Simulation summary

* CsRb4F5 in C2/m, compare: mixture: RPBE band gap in RPBE 4.27 eV
* Li2CdCl4 in P2_1/m, compare: mixture: RPBE band gap in RPBE 3.81 eV